| Crystal | Space group | Theory | Result | experiment |
|---|---|---|---|---|
| Rb2CrBrCl3 | Aea2 | r2SCAN+U+rVV10 | Curie temperature 141 K; mean field temperature 335 K; Curie Weiss temperature 335 K; magnon bandwidth 87 meV | Rb2CrBrCl3 (phase not stated): Curie temperature 55 K |
| LiLa2TcO6 | P21/c | r2SCAN | volume 12.4 Å³/atom | - |